DFT results

DFT (PBEsol) run on Cs4Cu3Ag (Pmm2) finished: lowest optical phonon at the zone centre (negative if imaginary) = 16.80 cm⁻¹
HSE06+D3(BJ) run on HfSn2S3Se3 (P3m1) finished: lowest optical phonon at the zone centre (negative if imaginary) = 23.88 cm⁻¹
PET-MAD-S 1.6 (machine-learned potential) run on Rh2CuSi (Fm-3m) finished: lowest optical phonon at the zone centre (negative if imaginary) = 189.0 cm⁻¹
HSE06 hybrid DFT run on CaGe2O5 (P-1), +1% biaxial strain in the (100) plane finished: lowest optical phonon at the zone centre (negative if imaginary) = 90.86 cm⁻¹
r2SCAN meta-GGA run on CuInTe2 (R3m) finished: lowest optical phonon at the zone centre (negative if imaginary) = 33.25 cm⁻¹, mean lattice thermal conductivity at 300 K = 5.206 W/(m K), lattice thermal conductivity across the c axis at 300 K = 6.141 W/(m K), lattice thermal conductivity along the c axis at 300 K = 3.336 W/(m K), mean lattice thermal conductivity at 300 K with a single isotope of each element = 5.250 W/(m K); vs measured: CuInTe2 (chalcopyrite, I-42d): thermal conductivity 4.9 W/(m K) (300 K)
DFT (PBEsol) run on rock-salt MgSe (Fm-3m), -2.25% uniaxial strain along [111] finished: lowest optical phonon at the zone centre (negative if imaginary) = 195.8 cm⁻¹, mean lattice thermal conductivity at 300 K = 11.54 W/(m K), lattice thermal conductivity across the c axis at 300 K = 11.22 W/(m K), lattice thermal conductivity along the c axis at 300 K = 12.18 W/(m K), mean lattice thermal conductivity at 300 K with a single isotope of each element = 11.91 W/(m K)
PET-MAD-S 1.6 (machine-learned potential) run on copper germanium telluride (Imm2), +1% isotropic strain within the (010) plane finished: lowest optical phonon at the zone centre (negative if imaginary) = 52.10 cm⁻¹
PET-OMat-S (machine-learned potential) run on MoNb2AlC2 (P3m1) finished: lowest optical phonon at the zone centre (negative if imaginary) = 58.75 cm⁻¹
HSE06 hybrid DFT run on ScCuO2 (P-42_1m) finished: lowest optical phonon at the zone centre (negative if imaginary) = 37.04 cm⁻¹
LDA+U run on CdTiSeO6 (P312) finished: lowest optical phonon at the zone centre (negative if imaginary) = 82.26 cm⁻¹
vdW-DF-cx run on HfPd3 (Pm-3m) finished: lowest optical phonon at the zone centre (negative if imaginary) = 120.3 cm⁻¹
DFT (PBEsol) run on NaKSe (P4/nmm) finished: lowest optical phonon at the zone centre (negative if imaginary) = -67.53 cm⁻¹, mean electronic relative permittivity = 4.202, long-wavelength refractive index (mean over directions) = 2.050
r2SCAN meta-GGA run on Ti7MnGe4 (C2/m), -0.8% isotropic strain within the (001) plane finished: lowest optical phonon at the zone centre (negative if imaginary) = 27.85 cm⁻¹
r2SCAN meta-GGA run on Cs2PdH4 (P4_2/mnm), +2.4% strain applied along the [001] axis finished: lowest optical phonon at the zone centre (negative if imaginary) = 31.90 cm⁻¹, mean electronic relative permittivity = 2.767, long-wavelength refractive index (mean over directions) = 1.663, birefringence (extraordinary less ordinary index) = 0.018
r2SCAN meta-GGA run on Zr2MoAu (Fm-3m), +3% biaxial strain in the (001) plane finished: lowest optical phonon at the zone centre (negative if imaginary) = 112.0 cm⁻¹
CHGNet 0.3.0 (machine-learned potential) run on D022 VNi3 (I4/mmm), -0.8% uniaxial strain along [001] finished: lowest optical phonon at the zone centre (negative if imaginary) = 126.6 cm⁻¹
r2SCAN meta-GGA run on LuOs2Al2B (P4/mmm) finished: lowest optical phonon at the zone centre (negative if imaginary) = 20.62 cm⁻¹
HSE06 hybrid DFT run on AlRuGa (Pmmm) finished: lowest optical phonon at the zone centre (negative if imaginary) = 150.3 cm⁻¹
HISS run on ZrNbAs (I4/mmm) finished: lowest optical phonon at the zone centre (negative if imaginary) = 120.0 cm⁻¹
DFT (PBEsol) run on Cu2HgSnTe4 (I-42m), +1.5% biaxial strain in the (001) plane finished: lowest optical phonon at the zone centre (negative if imaginary) = 36.40 cm⁻¹
revPBE0+SOC run on BeCuGaTe3 (Cm) finished: lowest optical phonon at the zone centre (negative if imaginary) = 58.86 cm⁻¹
DFT (PBEsol) run on BaCu2GeS4 (P3121), +1.6% biaxial strain in the (0001) plane finished: lowest optical phonon at the zone centre (negative if imaginary) = 46.29 cm⁻¹
PET-OMat-S (machine-learned potential) run on Y6In2GaP3 (C2/m), +0.5% isotropic strain within the (010) plane finished: lowest optical phonon at the zone centre (negative if imaginary) = 45.53 cm⁻¹
PET-OMat-S (machine-learned potential) run on Cu4SnSb10 (R3m) finished: lowest optical phonon at the zone centre (negative if imaginary) = 25.71 cm⁻¹
r2SCAN meta-GGA run on V2MoN3 (R32), same cell size and shape as Ta2MoN3 finished: lowest optical phonon at the zone centre (negative if imaginary) = 173.7 cm⁻¹
r²SCAN+D3(BJ) run on TeSe2 (C2), +0.8% uniaxial strain along [010] finished: lowest optical phonon at the zone centre (negative if imaginary) = 102.3 cm⁻¹
vdW-DF2 run on SrCu2Al (R-3m) finished: lowest optical phonon at the zone centre (negative if imaginary) = 78.79 cm⁻¹
r2SCAN meta-GGA run on Ba2TiMnO6 (Fm-3m) (remark: not the ground state) finished: lowest optical phonon at the zone centre (negative if imaginary) = -147.1 cm⁻¹
PET-OMat-S (machine-learned potential) run on ordered AlAs0.25Sb0.75 (P3m1) finished: lowest optical phonon at the zone centre (negative if imaginary) = 42.03 cm⁻¹, mean lattice thermal conductivity at 300 K = 23.23 W/(m K), lattice thermal conductivity across the c axis at 300 K = 25.61 W/(m K), lattice thermal conductivity along the c axis at 300 K = 18.48 W/(m K), mean lattice thermal conductivity at 300 K with a single isotope of each element = 23.58 W/(m K)
HSE06 hybrid DFT run on Pd2Tl3 (P-3m1), (10-10)-plane biaxial strain: -2.4%, cell clamped out of plane finished: lowest optical phonon at the zone centre (negative if imaginary) = 61.79 cm⁻¹
PET-OMat-S (machine-learned potential) run on Ta2AuMg (P4/mmm) finished: lowest optical phonon at the zone centre (negative if imaginary) = 81.33 cm⁻¹
DFT (PBEsol) run on InVO4 (I41/a) finished: lowest optical phonon at the zone centre (negative if imaginary) = 126.9 cm⁻¹